DFT results

Within r²SCAN, the (10-13) PrPtSb surface (P6_3mc) is found to have a γ_surf of 0.99 J m-2.
The (100) surface of Lu2Pd2Pb (P4/mbm) was studied in RPBE, where its C adsorption energy (RPBE) equals 2.84 eV, its ΔE_ads(CH3) at the RPBE level equals 0.21 eV and its relative adsorption energy Ead(C) − Ead(CH3) at the RPBE level equals 2.63 eV.
Within optB86b-vdW, Sr3In8SiI32 (C2/m) is found to have a net magnetization of 0.00 μB per atom.
Within r²SCAN, VCr2 (I4/mmm) is found to have an atomic volume of 12.7 Å³ per atom.
NaBiNiWO6 (R3) was studied in HSE06, where its atomic volume equals 11.9 Å³ per atom.
Within r²SCAN, GaAsO4 (gallium arsenate) (C222_1) is found to have a mass density of 3.90 g/cm^3, a formation energy ΔEcp relative to the most competing phases of 13 meV per atom and an E_coh of 4.48 eV/atom. When GaAsO4 (hexagonal, P3121) is measured, the density is 4.2 g/cm³.
AgGaAl2S5 (P2_1) was studied in HSE06, where its E_f equals -0.92 eV/atom.
Within r2SCAN+U, the (1 1 0) face of GaVO4 (gallium vanadate) (Cmcm) (on: cation) (remark: with the NH3 split) is found to have an adsorption energy of NH3 at a cation site of -2.19 eV.
Within r2SCAN+rVV10, LiMg2InTe4 (Pmn2_1) (spin polarization neglected) is found to have an E_f of -0.88 eV/atom.
Within r²SCAN, Zr3Si2As4 (P4/nmm) is found to have a K0 of 122 GPa.
The (10-3) surface of Sc6Cu2O (P21/c) was studied in r2SCAN+rVV10, where its E_vac − EF equals 3.69 eV.
Within r2SCAN+U, Ca2FeAlO6 (P2_1/c) is found to have a K0 of 177 GPa.